nickel manganese chromium oxide (NiMnCr₂O₆) (space group R3, rhombohedral); r2SCAN+U shifted to the HSE06 gap; direct absorption onset at α = 1 μm⁻¹: 2.99 eV; calculated energy difference ΔE (absorption onset minus band gap): 0.04 eV; direct absorption onset at α = 10 μm⁻¹: 3.08 eV; direct-transition absorption coefficient α(589 nm): 0.00 per μm; maximum theoretical PV efficiency for a 0.5-micrometer-thick absorber (direct absorption only): 4.6 %
intermetallic Ba₂Mg₁₂Pt₇ (space group P6̄, hexagonal); r2SCAN meta-GGA; Mg–Pt nearest-neighbor distance: 2.59 Å; Ba–Pt nearest-neighbor distance: 3.39 Å
RbFeAs2O7 (space group P-1); r2SCAN+U; E_form: -1.7 eV per atom
TlMnInI4 (space group P21/m); r2SCAN+U+rVV10; spacing between the uppermost valence band and the next one of like spin: 0.19 eV
intermetallic CsRb₂InBi₂ (space group Ibam, orthorhombic); r2SCAN+rVV10; E_form: -0.5 eV per atom
RbMn(SO₄)₂ (space group C2/m, monoclinic); r2SCAN+U; distance to the convex hull: 0.0 meV/atom; mass density: 3.12 g cm⁻³
lithium bismuth plutonium selenide (Li₃Bi₂PuSe₆) (space group C2/m, monoclinic); r2SCAN shifted to the HSE06 gap; refractive index n (λ → ∞): 2.82; ε_∞: 7.94; n at 589 nm: 3.06; birefringence Δn at long wavelengths: 0.100; birefringence at 589 nm: 0.130; direct absorption onset at α = 1 μm⁻¹: 2.97 eV
calcium rhodium germanide (Ca₃Rh₄Ge₄) (space group I4̄3m, cubic); r2SCAN meta-GGA; real relative permittivity (n² − k²) at 633 nm: 2.5; imaginary part of the dielectric function at 633 nm: 13
intermetallic TaV₅Mo₆ (space group Immm, orthorhombic); r2SCAN meta-GGA; cell volume per atom: 15 A^3/atom
strontium nickel palladium nitride (Sr₂NiPdN) (space group P4/mmm, tetragonal); r2SCAN meta-GGA; V_zz(Sr): -11.0 ×10²¹ V/m²; quadrupole asymmetry parameter for strontium: 0.69; absolute value of eQV_zz/h at the strontium nucleus: 80.9 MHz; frequency of the uppermost Sr NQR line: 13.0 MHz; V_zz(Ni): -2.51 ×10²¹ V/m²; quadrupole asymmetry parameter for nickel: 0.00
La₈P₃Te₄Se (space group R3̄m, rhombohedral); r2SCAN+rVV10; real relative permittivity (n² − k²) at 633 nm: 4.3; imaginary part of the dielectric function at 633 nm: 1.7
LiTlCl4 (space group P-42c); HSE06 hybrid DFT; calculated band gap: 3.6 eV
Tm₂SiI₂ (space group R3̄m, rhombohedral); r2SCAN+rVV10 shifted to the HSE06 gap (remark: 4f levels left out); calculated energy difference ΔE (absorption onset minus band gap): 0.51 eV; direct absorption onset at α = 10 μm⁻¹: 0.94 eV; direct-transition absorption coefficient α(589 nm): 37 per μm; maximum theoretical PV efficiency for a 0.5-micrometer-thick absorber (direct absorption only): 7.3 %
platinum bismuth iodide (Pt₅Bi₈I₃) (space group C2/m, monoclinic); r2SCAN+rVV10 (remark: metallic, and in good metals electrons carry most of the heat); B/G: 2.77; longitudinal elastic wave velocity (v_l): 2.59 km/s; v_t: 1.28 km/s; average sound velocity: 1.44 km/s; θ_Debye: 140 K; minimum phonon thermal conductivity: 0.31 W/m-K
silver bismuth sulphide (space group R3̄m, rhombohedral); r2SCAN+rVV10 shifted to the HSE06 gap; refractive index n (λ → ∞): 2.85; ε_∞: 8.10; n at 589 nm: 3.21; birefringence Δn at long wavelengths: 0.044; birefringence at 589 nm: 0.049; direct absorption onset at α = 1 μm⁻¹: 2.68 eV
intermetallic ScMg₂Ni₉ (space group R3̄m, rhombohedral); r2SCAN meta-GGA (remark: metallic, and in good metals electrons carry most of the heat); B/G: 2.09; longitudinal elastic wave velocity (v_l): 6.11 km/s; v_t: 3.30 km/s; average sound velocity: 3.69 km/s; θ_Debye: 471 K; minimum phonon thermal conductivity: 1.3 W/m-K
RbZn₂(SeO₃)₂(OH) (space group P1̄, triclinic); r2SCAN meta-GGA; V_zz(Rb): 2.50 ×10²¹ V/m²; quadrupole asymmetry parameter for rubidium: 0.45; absolute value of eQV_zz/h at the rubidium nucleus: 8.08 MHz; frequency of the uppermost Rb NQR line: 4.17 MHz; V_zz(H): 3.74 ×10²¹ V/m²; quadrupole asymmetry parameter for hydrogen: 0.09
intermetallic Pt₂Ga₃ (space group P3̄m1, trigonal); r2SCAN meta-GGA; R at λ = 450 nm: 51 %; R at λ = 550 nm: 50 %; R at λ = 633 nm: 47 %; R at λ = 650 nm: 47 %
RbCdInCl6 (space group P312); HSE06 hybrid DFT; calculated band gap: 5.1 eV
lanthanum gadolinium oxide (La₃GdO) (space group Pm3̄m, cubic); r2SCAN+rVV10; density of states at the Fermi level: 0.78 per eV per atom
KNb₃O₆(SeO₃)₂ (space group Pbcm, orthorhombic); r2SCAN meta-GGA; density-of-states mass of conduction electrons: 4.1 m₀; conduction band effective density of states N_c at 300 K: 2.1e+20 cm^-3; energy distance from the lowest conduction band to the next: 0.00 eV; hole effective mass m_p*: 5.3 m₀; valence-band density-of-states effective mass: 7.6 m₀; N_V (300 K): 5.3e+20 cm^-3
intermetallic NiGa₃ (space group Pnma, orthorhombic); r2SCAN meta-GGA; real relative permittivity (n² − k²) at 633 nm: -5.9; imaginary part of the dielectric function at 633 nm: 33
intermetallic La₅Co₆ (space group Cmmm, orthorhombic); r2SCAN meta-GGA; average QTAIM charge of La: 1.16 e; average QTAIM charge of Co: -0.97 e
strontium lanthanum manganese oxide (SrLa₇Mn₈O₂₄) (space group Pm3̄m, cubic); r2SCAN+U; Mn–O nearest-neighbor distance: 1.95 Å; La–O nearest-neighbor distance: 2.70 Å; Sr–O nearest-neighbor distance: 2.81 Å
intermetallic FePd₄Au₃ (space group P4/mmm, tetragonal); r2SCAN meta-GGA; 400–700 nm absorption cross section per volume of a sphere in water in the small-particle limit: 17 μm²/μm³; 700–1350 nm absorption cross section per volume of a sphere in water in the small-particle limit: 3.5 μm²/μm³
intermetallic Ni₇Rh (space group Fm3̄m, cubic); r2SCAN meta-GGA; ħω_p (intraband, unscreened): 6.20 eV; negative of the ratio of the real to the imaginary part of the permittivity at 633 nm: 0.50; opaque-surface solar absorptance α_sol: 26 %; luminous transmittance of a 10 nm thick film: 15 %; average imaginary part of the interband relative permittivity (800–2500 nm): 41
IrPTe (space group P2₁/c, monoclinic); r2SCAN shifted to the HSE06 gap; refractive index n (λ → ∞): 3.88; ε_∞: 15.1; n at 589 nm: 4.96; birefringence Δn at long wavelengths: 0.173; birefringence at 589 nm: 0.654; direct absorption onset at α = 1 μm⁻¹: 1.93 eV
intermetallic La₂Rh₂Au (space group Cmmm, orthorhombic); r2SCAN meta-GGA; cell volume per atom: 23 A^3/atom
hafnium zirconium titanium phosphide (HfZrTi₂P₂) (space group I4mm, tetragonal); r2SCAN meta-GGA; modulus of rigidity: 94.1 GPa; elastic modulus: 236 GPa; Poisson's ratio ν: 0.26; mass density: 7.28 g cm⁻³; inverse volume compressibility: 162 GPa; A_U: 0.48
YbYGe₂O₇ (space group C2, monoclinic); r2SCAN shifted to the HSE06 gap; direct absorption onset at α = 1 μm⁻¹: 5.21 eV; calculated energy difference ΔE (absorption onset minus band gap): 0.10 eV; direct absorption onset at α = 10 μm⁻¹: 9.53 eV; direct-transition absorption coefficient α(589 nm): 0.00 per μm; maximum theoretical PV efficiency for a 0.5-micrometer-thick absorber (direct absorption only): 0.0 %
silver zinc iridium fluoride (AgZnIrF₆) (space group P3̄1c, trigonal); r2SCAN shifted to the HSE06 gap + spin-orbit coupling; direct absorption onset at α = 1 μm⁻¹: 4.00 eV; calculated energy difference ΔE (absorption onset minus band gap): 0.75 eV; direct absorption onset at α = 10 μm⁻¹: 5.09 eV; direct-transition absorption coefficient α(589 nm): 0.00 per μm; maximum theoretical PV efficiency for a 0.5-micrometer-thick absorber (direct absorption only): 0.2 %
intermetallic BaCaSn (space group P6̄2m, hexagonal); r2SCAN meta-GGA; barium 5d density of states at the Fermi energy per eV per barium atom: 0.010; calcium 3d density of states at the Fermi energy per eV per calcium atom: 0.008; tin 5s density of states at the Fermi energy per eV per tin atom: 0.00; tin 5p density of states at the Fermi energy per eV per tin atom: 0.017